Calculated properties

Calculations on an O atom (bonded to 1 In and 3 Zn; 3.43 Å from the defect) at interstitial H (charge -1; as a hydroxyl; nearest metals Zn at 2.4 Å, Zn at 2.4 Å, In at 2.6 Å, In at 2.7 Å and Zn at 2.7 Å) in indium zinc oxide (amorphous, 1 In per 2 Zn) with r²SCAN (remark: not checked against measurements; a learned potential made the glass; it may ionize in a larger cell; metals trap two of the electrons, and in HSE06 such forms are almost never as stable as charge +1; includes a lasting rearrangement of the glass; without the cell's charged background, about 0.2 eV higher per unit of positive charge; with the core hole its sign may differ) yield an initial-state O 1s binding-energy shift (relative to its element's mean in the defect-free film) of 0.19 eV and an initial-state O 1s binding-energy shift (relative to the same atom without the defect) of 0.22 eV.
Calculations on an O atom (bonded to 3 Ga; 3.27 Å from the defect) at an O vacancy holding one H (charge -1; as H on metal; the missing O was bonded to 2 Ga and 1 Zn; nearest metals Ga at 1.4 Å, Ga at 1.8 Å, Zn at 2.8 Å, Ga at 3.2 Å and Ga at 3.3 Å) in gallium zinc oxide (amorphous, 5 Ga per 1 Zn) with r²SCAN (remark: not checked against measurements; a learned potential made the glass; metals trap two of the electrons; without the cell's charged background, about 0.2 eV higher per unit of positive charge; with the core hole its sign may differ) yield an initial-state O 1s binding-energy shift (relative to its element's mean in the defect-free film) of 0.14 eV and an initial-state O 1s binding-energy shift (relative to the same atom without the defect) of -0.06 eV.